* amorphous Al2O3 surface with F at an areal density of 7.2 atoms/nm², surface Al atom (bonded to F and 3 O; 1.6 Å below the adsorbate-free surface's top heavy atom) beside intact adsorbed H2O, adsorbate coverage of 0.90 per nm²: r²SCAN+rVV10 (remark: one small patch, and a learned potential made the glass; the surface is metastable, as it has a lower form; a bond of the surface opens) internuclear distance of the aluminum-fluorine bond 1.65 Å, distance from Al to its nearest bonded O neighbour 1.76 Å, maximum Al–O bond length 1.85 Å